Calculated properties

| Compound | Symmetry | System | Theory | Remark | Result | experimental value |
|---|---|---|---|---|---|---|
| Au2PdZn3Zr3 | P-62m, #189 | (10-10) surface plane, 6.4 Å thick film | HSE06 | - | mean density of states in a window of roughly ±0.2 eV centred on E_F 0.659 states/eV per atom | - |
| Ti4GeSi | P4/mcc | - | MACE-MPA-0 (machine-learned potential) | - | elastic stiffness c44 88.64 GPa; VRH Poisson's ratio 0.275; polycrystalline longitudinal elastic wave velocity v_l 7.070 km s⁻¹; polycrystalline transverse sound velocity 3.940 km s⁻¹; θ_D from the mean sound velocity 520.7 K | - |
| BGa4NP4 | Cm, #8 | (010) surface plane, 3.6 Å thick film | WC | doubtful: it includes the strain energy of another functional's geometry | E_surf 0.59 J/m2 | - |
| Hf6CuAs2 | P31m | neutral Hf vacancy (11-fold site), 27-atom cell, from the pure elements | HSE06 | doubtful: it includes the strain energy of another functional's geometry | formation energy E_f 3.14 eV | - |
| Ir2La2P3Pt2 | I-4m2, #119 | - | HSE06 | doubtful: it includes the strain energy of another functional's geometry | formation enthalpy -1.34 eV atom⁻¹ | - |
| As4Ta3W | Cc, #9 | - | SevenNet-l3i5 (machine-learned potential) | doubtful: it relaxed to a cell whose proportions differ from the given one's by over 8% | modulus of rigidity (Hill average) 58.76 GPa; aggregate Young's modulus Y (VRH) 156.1 GPa; highest phonon frequency at q = 0 for the cell used in the calculation 245.2 cm-1; formation energy referenced to the Pnma phases of WAs and TaAs -13.60 meV/atom; VRH Poisson's ratio 0.328; polycrystalline longitudinal elastic wave velocity v_l 4.330 km s⁻¹ | - |
| Cd2Pb6SeTe7 | Pm, #6 | neutral antisite lead on the cadmium sublattice (Pb_Cd) (next to 6 Te), 32-atom supercell, referenced to the pure elements | SevenNet-l3i5 (machine-learned potential) | - | formation energy E_f -0.15 eV | - |
| Fe4MnO8Zn | F-43m, #216 | - | PBEsol+DMFT | - | long-time d-shell moment in the paramagnet (maximum over sites) 4.797 μB; largest unscreened (instantaneous) d-shell local moment 4.817 μB | - |
| Zr2N | I41/amd | (101) surface, 8.1 Å film | r2SCAN | - | vacuum work function 3.02 eV | - |
| O4PtSn | P2/m, #10 | - | SCAN+rVV10 | - | calculated largest spacing between adjacent energy levels near the Fermi level 0.384 eV; calculated energy gap between occupied and unoccupied states 0.384 eV | - |
| Al2CuLiSe4 | I-4, #82 | zinc substitutional on lithium (Zn_Li), substitution level 1/8 | r2SCAN+SOC | doubtful | substitution energy E_sub 3.09 eV | - |
| CaClCs2I3 | Immm, #71 | (010) surface plane, 9.1 Å thick film | HSEsol | - | conduction band minimum below the vacuum level 1.58 eV | - |
| Ge3La2MgNi4 | P-4m2, #115 | neutral lanthanum monovacancy (V_La), 30-atom supercell, referenced to the pure elements | r2SCAN | - | formation energy E_f 4.23 eV | - |
| cubic yttrium oxide | - | - | BEEF-vdW | - | calculated largest spacing between adjacent energy levels near the Fermi level 4.333 eV; calculated energy gap between occupied and unoccupied states 4.333 eV | band gap 5.5 eV |
| Bi2O6S | C2/c, #15 | (001) surface plane, 11.7 Å thick film | MACE-MPA-0 (machine-learned potential) | - | E_surf 0.44 J/m2 | - |
| Ga2NiRh3 | P-3m1, #164 | - | r2SCAN+rVV10 | - | mean density of states in a window of roughly ±0.2 eV centred on E_F 0.488 states/eV per atom; spin polarisation near the Fermi level -60.74 %; maximum spin magnetic moment on a single atom 1.046 μB | - |
| PdPt8 | I4/mmm, #139 | - | PBEsol | - | elastic stiffness c33 345.7 GPa; elastic stiffness c44 79.32 GPa; VRH Poisson's ratio 0.391; polycrystalline longitudinal elastic wave velocity v_l 4.231 km s⁻¹; polycrystalline transverse sound velocity 1.792 km s⁻¹; θ_D from the mean sound velocity 244.8 K | - |
| AgAsLi2S4 | I-42m, #121 | - | MACE-MPA-0+D3(BJ) (machine-learned potential) | - | bulk elastic modulus 37 GPa | - |
| barium orthotitanate (Ba2TiO4) | P2_1/c, #14 | erbium substitutional on titanium (Er_Ti), substitution level 1/4 | SevenNet-0 (machine-learned potential) | - | substitution energy E_sub 2.93 eV | - |
| Ba3FeSn2O9 | P-3m1 | Y substituting for Ba (site 2 of 2), 1 in 9 | PBEsol | - | mean density of states in a window of roughly ±0.4 eV centred on E_F 0.118 states/eV per atom; spin polarisation near the Fermi level 11.32 %; net spin magnetization integrated over the cell 13 μB; maximum spin magnetic moment on a single atom 3.444 μB | - |
| GaO8Pt3 | R-3m, #166 | neutral gallium self-interstitial (Ga_i), supercell size: 24 atoms | LDA | - | mean density of states in a window of roughly ±0.4 eV centred on E_F 0.342 states/eV per atom | - |
| Be2SSe4Zn3 | I-4m2, #119 | - | HSE06 | - | a 3.813 angstrom; c 27.46 angstrom | - |
| Fe4Ni5Pd4 | - | (100) surface slab, film thickness ~9 Å, plane indexed on the ordered lattice, Mn replacing the outermost Fe atoms | HISS | doubtful: the cells may be in different spin or electronic states, so their differences needn't come from the stated change | vacuum work function 4.00 eV | - |
| MoSe4Ta2Te2 | P3m1, #156 | neutral selenium monovacancy (V_Se) (site 1 of 4), 36-atom supercell, referenced to the pure elements | rVV10 | doubtful: the cells may differ in a second way, such as a distortion that only some of them made, so their differences needn't come from the stated change | formation energy E_f 2.27 eV | - |
| Ga2Sc5Si | Fmmm, #69 | - | PBEsol | - | mean density of states in a window of roughly ±0.4 eV centred on E_F 1.132 states/eV per atom | - |
| Al3Rh2Ti | P4/mmm, #123 | - | PBEsol | - | mean density of states in a window of roughly ±0.2 eV centred on E_F 0.411 states/eV per atom; modulus of rigidity (Hill average) 90.84 GPa; aggregate Young's modulus Y (VRH) 230.4 GPa; elastic stiffness c11 293.5 GPa; elastic stiffness c12 92.52 GPa; elastic stiffness c13 131.2 GPa | - |
| GaTeY2 | Cmcm, #63 | (001) surface plane, 10.3 Å thick film | HISS | - | mean density of states in a window of roughly ±0.2 eV centred on E_F 0.543 states/eV per atom | - |
| Pd3PtTe8 | P-3m1, #164 | (10-10) surface plane, 10.5 Å thick film | r2SCAN | - | average distance from each atom to its closest neighbor 2.664 angstrom; slab thickness between the outermost nuclei 9.283 angstrom; shortest interatomic distance d_min 2.655 angstrom | - |
| As2Ni4Y | P4_2/mnm, #136 | - | SOGGA | doubtful: it includes the strain energy of another functional's geometry | formation enthalpy -0.70 eV atom⁻¹ | - |
| CrGe | P6/mmm | (10-10) surface, 18.6 Å film | LDA | - | vacuum work function 4.71 eV | - |
| CoFe3Mn | Cmmm, #65 | - | PBEsol+DMFT | - | calculated E_g 0.00 eV | - |
| AlCu2FeO4 | P-3m1, #164 | (10-10) surface plane, 4.9 Å thick film | PBEsol+DMFT | - | long-time d-shell moment in the paramagnet (maximum over sites) 4.725 μB; largest unscreened (instantaneous) d-shell local moment 4.751 μB | - |